* monoclinic Be1 Cu2 Ge1 Se2 Te2 (C2): DFT (PBEsol) bulk elastic modulus 65 GPa
* tetragonal Ag2 Ca1 S4 Sn1 (I-42m): PET-MAD-S 1.6 (machine-learned potential) bulk elastic modulus 42 GPa
* tetragonal Ag1 As2 In3 Se2 (P-4m2): SevenNet-l3i5 (machine-learned potential) bulk elastic modulus 48 GPa
* orthorhombic Co1 Mn1 Rh1 Sn1 (Pmmm): DFT (r2SCAN) (remark: doubtful: it relaxed to a cell whose proportions differ from the given one's by over 8%) bulk elastic modulus 155 GPa
* trigonal Bi1 Cs3 Nb2 O9 (P-3m1): DFT (PBEsol) bulk elastic modulus 144 GPa
* monoclinic Li4 N4 Sn1 Ti1 (C2/m): DFT (PBEsol) bulk elastic modulus 127 GPa
* tetragonal Al1 Mg1 Zr2 (P4/mmm): DFT (r2SCAN) bulk elastic modulus 81 GPa
* orthorhombic Al1 B1 N2 (Pmn21): DFT (r2SCAN) bulk elastic modulus 265 GPa
* Ca2Au2AsP (C2/m): PET-OMat-S+D3(BJ) (machine-learned potential) bulk elastic modulus 74 GPa
* monoclinic ordered LiMgIn0.5Ga0.5O3 (C2): SevenNet-l3i5 (machine-learned potential) bulk elastic modulus 133 GPa
* tetragonal Ba3 Lu2 O7 (I4/mmm): DFT (PBEsol) bulk elastic modulus 104 GPa
* rhombohedral Al3 Ga4 N7 (R3m): DFT (PBEsol) bulk elastic modulus 194 GPa
* orthorhombic Mg1 S1 Sb1 (Pmn21): DFT (PBEsol) bulk elastic modulus 53 GPa
* orthorhombic Ag1 Ru2 W1 (Cmcm): DFT (PBEsol) bulk elastic modulus 259 GPa
* monoclinic Co2 Fe1 Ni3 Pt6 (C2/m): DFT (PBEsol) bulk elastic modulus 249 GPa
* tetragonal Ga1 Mo1 Zn2 (P4/mmm): DFT (PBEsol) bulk elastic modulus 156 GPa
* Sr2CaSnSe4 (P2/m): PET-MAD-S 1.6 (machine-learned potential) bulk elastic modulus 48 GPa
* tetragonal Ba4 Cd1 Te5 (I4/mmm): PET-OMat-S (machine-learned potential) bulk elastic modulus 28 GPa
* cubic Al1 Ba2 O6 Ta1 (Fm-3m): SevenNet-l3i5 (machine-learned potential) bulk elastic modulus 164 GPa
* orthorhombic ordered TiTaSe0.5S0.5 (Imma): HSE06+D3(BJ) bulk elastic modulus 120 GPa
* tetragonal Au1 In1 Te2 (I-42m): PET-MAD-S 1.6+D3(BJ) (machine-learned potential) bulk elastic modulus 23 GPa
* tetragonal ordered Ge0.5Si0.5S2 (I-4): DFT (r2SCAN) bulk elastic modulus 27 GPa
* monoclinic ordered Sr0.25Ca0.75AuP (C2/m): PET-OMat-S (machine-learned potential) bulk elastic modulus 68 GPa
* rhombohedral Al1 Ba2 Mg3 (R-3m): DFT (PBEsol) bulk elastic modulus 28 GPa
* orthorhombic Ga1 N6 Sc5 (Pmmm): PET-OMAD-S (machine-learned potential) bulk elastic modulus 194 GPa
* PdPt5Ge3 (Amm2): DFT (PBEsol) bulk elastic modulus 207 GPa
* rhombohedral Al2 As4 B1 Ga1 (R3m): DFT (PBEsol) bulk elastic modulus 79 GPa
* orthorhombic Ga3 Hf1 Ir3 Mg3 Ti2 (Imm2): MACE-MPA-0+D3(BJ) (machine-learned potential) bulk elastic modulus 187 GPa
* monoclinic S1 Te5 Zn6 (Cm): HSE06+D3(BJ) bulk elastic modulus 32 GPa
* Sc2NiAl8 (P4/mmm): hybrid DFT (HSE06) bulk elastic modulus 99 GPa
* monoclinic Cs2 Sb1 Te4 Y1 (P2/m): DFT (PBEsol) bulk elastic modulus 29 GPa
* monoclinic Au2 Ge1 Hg1 S2 Se2 (C2): PET-OMat-S+D3(BJ) (machine-learned potential) bulk elastic modulus 23 GPa